Calculated properties

1. PrSbO4 [P2_1/c]: HSE06 with spin-orbit coupling where it matters, at 300 K (remark: without spin-orbit coupling) density-of-states mass of the electrons in HSE06 0.54 mₑ
2. spinel CdCr2O4, (100) surface: r²SCAN (remark: may be polar) surface energy 1.59 J/m2
3. bismuth indium telluride BiIn3Te2 [I4/mmm]: r²SCAN energy of formation -0.27 eV/atom
4. rubidium manganese oxide RbMnO2 [P-1], neutral vacant oxygen site: r²SCAN change of the net moment by a vacancy 0.00 μB
5. Mg14FeSnSi8O32 [P-1]: r²SCANh (remark: the magnetic order is undecided) net moment 0.07 μB/atom
6. scandium zirconium nitride ScZr3N4 [Pm-3m], neutral vacant nitrogen site: r²SCAN change of the net moment by a vacancy 0.00 μB
7. Mn3Ni9Ga4 [P4/mmm]: r²SCAN mean energy of a set of vacancies 1.04 eV
8. Ta-Pt-Ag compound TaPt12Ag3 [P4/mmm]: r²SCAN net moment 0.00 μB/atom
9. InGaAsP [R3m]: derived from HSE06, and from the study of doping limits (r²SCAN+rVV10, against HSE06's band edges) span between the two doping limits 2.10 eV
10. Ti-Rh-Zn compound TiRh3Zn2 [Cmmm], (132) surface: r²SCAN+rVV10 work function 4.64 eV
11. Li-Pd-Cu compound Li2Pd3Cu3 [Pmmm]: r²SCAN net moment 0.00 μB/atom
12. europium lutetium oxide EuLu2O4 [Pnma]: the free ion's multiplets free f ion's effective moment at 300 K 7.9 μB